DFT results

Within DFT (r2SCAN), intermetallic MgIn₂Ga₂ (space group P4/mbm) is found to have an orbital-resolved DOS at EF for In 5s (eV⁻¹ per In atom) of 0.15, an orbital-resolved DOS at EF for In 5p (eV⁻¹ per In atom) of 0.34, an orbital-resolved DOS at EF for Ga 4s (eV⁻¹ per Ga atom) of 0.090 and an orbital-resolved DOS at EF for Ga 4p (eV⁻¹ per Ga atom) of 0.38. Within DFT (r2SCAN), intermetallic Ba₈RhPd₂Ag (space group P2/m) is found to have an orbital-resolved DOS at EF for Ba 5d (eV⁻¹ per Ba atom) of 0.32, an orbital-resolved DOS at EF for Rh 4d (eV⁻¹ per Rh atom) of 0.080, an orbital-resolved DOS at EF for Pd 4d (eV⁻¹ per Pd atom) of 0.026 and an orbital-resolved DOS at EF for Ag 4d (eV⁻¹ per Ag atom) of 0.007. Within DFT (r2SCAN), intermetallic SrAu₆Al (space group R3̄m) is found to have an orbital-resolved DOS at EF for Sr 4d (eV⁻¹ per Sr atom) of 0.16, an orbital-resolved DOS at EF for Au 5d (eV⁻¹ per Au atom) of 0.043 and an orbital-resolved DOS at EF for Al 3p (eV⁻¹ per Al atom) of 0.26. Within DFT (r2SCAN), Ba5Au6 (space group Cmmm) is found to have an orbital-resolved DOS at EF for Ba 5d (eV⁻¹ per Ba atom) of 0.80 and an orbital-resolved DOS at EF for Au 5d (eV⁻¹ per Au atom) of 0.035.